IrSc$_2$Na$_3$O$_6$ (space group C2/m, No. 12) by r2SCAN → mean atoms-in-molecules (AIM) charge on Na 0.87 e, mean atoms-in-molecules (AIM) charge on Sc 2.05 e, mean atoms-in-molecules (AIM) charge on Ir 1.25 e, mean atoms-in-molecules (AIM) charge on O -1.32 e
K$_2$ReOCl$_5$ (potassium pentachlorooxorhenate(V)) (space group Pnma, No. 62) by r2SCAN+rVV10 → K 3p electron count per atom (filled states) 6.0, mean energy of the filled potassium 3p states measured from the valence band edge -13.19 eV, Re 5d electron count per atom (filled states) 4.7, mean energy of the filled rhenium 5d states measured from the valence band edge -4.26 eV, O 2p electron count per atom (filled states) 4.4, mean energy of the filled oxygen 2p states measured from the valence band edge -5.69 eV